Computed values

Crystal; Case; Functional; Lattice parameter a [Å]; c [Å]; ⟨d⟩ from the doped site to its 6 NNs [Å]; Atomic volume change ΔΩ/Ω0 [%]
delta′-dititanium nitride; carbon at the nitrogen position, 1 in 10; PBEsol; 4.115; 8.789; 2.069; 0.632